DFT results

According to r²SCAN+rVV10, a Fm-3m Co2FeAl(111)/F-43m BAs(111)B junction (remark: this method failed a lab check: work of separation) has a work of separation of 3.42 J/m².

At the DFT-r2SCAN level, Ti2PtBe (Pmmn) shows a volume of 14.3 Å³/atom.

According to r²SCAN+rVV10, a P6_3mc CdS(10-10)/Pnma SnSe(100) junction has a work of separation of 0.423 J/m², a shortest distance across of 2.76 Å and an interface dipole of 0.712 eV.

At the r²SCAN+rVV10 level, Al-ended Nb2AlC(0001) (211 MAX structure) covered by W(110) shows a work of separation of 4.50 J/m², a work of adhesion (at most twice the metal's surface energy) of 4.50 J/m², a contact angle of 81.4 degrees and a spacing of 2.17 Å.

At the DFT-r2SCAN level, an a-SiO2/GaN gate stack (remark: a learned potential made the glass) shows an insulator density of 2.31 g/cm³ and an insulator's optical permittivity of 2.18.

At the DFT-r2SCAN level, Ta2Si (ditantalum silicide) (P-62m, hexagonal) shows a states at Fermi level of 0.956 per eV per atom.

According to HSE06+SOC, In0.6875Ga0.3125As/In0.3125Al0.6875As on In0.25Ga0.75As(001) has an electron barrier from the first layer into the second of 0.933 eV, a hole barrier from the first layer into the second of 0.465 eV, a theoretical first layer's gap of 0.505 eV and a theoretical second layer's gap of 1.90 eV.

According to r²SCAN+rVV10, a Fm-3m CaF2(110)/Fm-3m CsF(100) junction has a work of separation of 0.494 J/m², a shortest distance across of 2.26 Å and an interface dipole of 1.30 eV.

At the r²SCAN+rVV10 level, a Fm-3m CaF2(110)/R-3m RbLaO2(10-14) junction, lattice match 2 shows a work of separation of 0.941 J/m², a shortest distance across of 2.34 Å and an interface dipole of 0.906 eV.

At the DFT-r2SCAN level, tetragonal hafnium dioxide shows a magnetic moment of 0.00 μB/atom.

At the r²SCAN+rVV10 with HSE06 band edges level, Fm-3m NaF(100) on Cmc21 Si2N2O(110) shows a valence offset (film less substrate) of -3.07 eV and a conduction offset (film less substrate) of -0.885 eV.

According to r²SCAN+rVV10, a Fm-3m Al(100)/Pnma InSbS3(001) junction (remark: this method failed a lab check: work of separation) has a work of separation of 0.882 J/m².